Calculated properties

We ran HSE06 on PtSbP (P213) and found that its cell volume per atom is 18.8 Å3/atom.

We ran r2SCAN on a SrLaNiSn(101) slab (Pnma) and found that its adsorption energy of the undissociated N2 molecule with the r²SCAN meta-GGA is -2.62 eV.

We ran r2SCAN on Ti3WC4 (Pm-3m) and found that its cell volume per atom is 10.1 Å3/atom.

We ran r²SCAN with independent particles and HSE06's gap on ordered Sr0.5Ca0.5SO4 (Pmmn) (gap: HSE06, wavelength: 589, thickness: 500) and found that its polarization anisotropy of the absorption onset is 0.01 eV, its abs. coeff. (589 nm) is 0.00 per μm, its theoretical maximum solar cell efficiency for a film 500 nm thick is 0.0 %, its electronic contribution to the relative permittivity at the independent-particle level is 2.54 and its Abbe number V_d is 81.6.

We ran r2SCAN on the (111) surface of NiPdCuIn (Pmmm) (no spin) and found that its E_vac − E_F is 4.65 eV.

When ZnIn2GeN4 (I-4) is calculated with HSE06, the theoretical energy gap is 1.47 eV.

We ran r2SCAN on Li4CaGd4Mg3Si4O16F8 (P1) (remark: the magnetic order is undecided) and found that its net spin moment is 0.00 Bohr magnetons per atom.

We ran r²SCAN with independent particles and HSE06's gap, at long wavelengths on K2NiF4-type distrontium titanate (gap: HSE06, wavelength: 589, thickness: 500) and found that its long-wavelength refractive index (IPA) is 2.05 and its static birefringence Δn (IPA) is 0.031.